Calculated properties

Calculations on a (11-20)-oriented Au1 Pd1 surface [R-3m, #166] (slab thickness = 7.0 Å) with LDA yield an E_surf of 1.8 J/m².
Calculations on a (010)-oriented FeB-type TiSi surface (slab thickness = 5.5 Å) with PBE yield an E_surf of 1.9 J/m².
Calculations on a (11-20)-oriented In1 Se2 Ta1 surface [P-6m2, #187] (slab thickness = 5.1 Å) with SevenNet-l3i5 (machine-learned potential) yield an E_surf of 0.7 J/m².
Calculations on a (010)-oriented Si2 Ti1 Zr1 surface [Pmn2_1, #31] (slab thickness = 20.3 Å) with PBE yield an E_surf of 2.4 J/m².
Calculations on a (10-10)-oriented C3 Hf2 Ti1 surface [P-3m1, #164] (slab thickness = 5.6 Å) with PET-MAD-S 1.6 (machine-learned potential) yield an E_surf of 3.9 J/m².
With SCAN, we obtain for the (001) surface of AlTaO4 [P2/c] (7.3 Å film) (remark: doubtful: it includes the strain energy of another functional's geometry) an E_surf of 1.8 J/m².
Calculations on a (100)-oriented Cd4 Hg1 S5 surface [I-4m2, #119] (slab thickness = 4.2 Å) with PBE yield an E_surf of 0.2 J/m².
Calculations on a (110)-oriented B2 CoFe surface [Pm-3m, #221] (slab thickness = 12.1 Å) with LDA (VWN) (remark: doubtful: it includes the strain energy of another functional's geometry) yield an E_surf of 2.8 J/m².